Simulation summary

When K2LuReH6 (Fm-3m) is calculated with r²SCAN+rVV10, the volume is 12 A^3/atom.
When SrBe2TeO6 (R-3) is calculated with DFT (r2SCAN), the volume is 12 A^3/atom.
When Ta3Nb4B2C6 (P-6m2) is calculated with DFT (r2SCAN), the calculated density is 10.37 g/cm³, the decomposition energy (negative if stable) is 62 meV/atom, the crystal binding energy relative to isolated atoms is 7.82 eV atom⁻¹ and the DOS at E_F is 0.33 per eV per atom.
We ran AFQMC on the volume (with the RPA's size correction and r²SCAN's curve) on ordered Ba0.75Sr0.25O (No. 221) and found that its AFQMC equilibrium volume is 20.28 A^3/atom and its bulk modulus from auxiliary-field quantum Monte Carlo is 80 GPa.
When the aluminum chromium oxide AlCrO3 (No. 148) is calculated with r²SCAN+U, the calculated density is 4.63 g/cm³ and the decomposition energy (negative if stable) is 12 meV/atom.
When the terbium iron hydride TbFeH3 (No. 221) (spin polarization neglected) is calculated with DFT (PBE), the volume is 9 A^3/atom.
When the lithium copper oxide Li2CuO3 (No. 12) is calculated with DFT (r2SCAN), the magnetization M is 0.0 μ_B/atom.
When the cesium magnesium manganese fluoride Cs2MgMnF6 (No. 186) is calculated with r²SCAN+U (remark: the magnetic order is undecided), the magnetization M is 0.0 μ_B/atom.
When Zr2CH (No. 156) is calculated with DFT (r2SCAN), the heat of formation is -0.8 eV atom⁻¹.
When CoPa2O6 (Pbcn) is calculated with r²SCAN+U, the computed bandgap energy is 2.5 eV.
When the thallium tungsten fluoride TlWF6 (No. 166) is calculated with DFT (r2SCAN) (remark: the magnetic order is undecided), the magnetization M is 0.1 μ_B/atom.
When La6Sb4Te7 (No. 25) is calculated with DFT (r2SCAN), the calculated density is 6.46 g/cm³, the decomposition energy (negative if stable) is 37 meV/atom and the crystal binding energy relative to isolated atoms is 4.49 eV atom⁻¹.